First-principles data

crystal  case  functional  remark  C_Q (e²qQ/h) of ¹⁷O [MHz]
a-InGaZnO4 at a low density of 5.24 g/cm³  O atom (bonded to 2 In and 2 Zn; 3.04 Å from the defect) at an O vacancy (charge 0; the missing O was bonded to 1 In, 1 Ga and 1 Zn; nearest metals In at 1.4 Å, Ga at 1.4 Å, Zn at 2.6 Å, Zn at 3.4 Å and Zn at 3.5 Å)  HSE06 on r2SCAN geometries  such values missed their lab check; a learned potential made the glass  3.94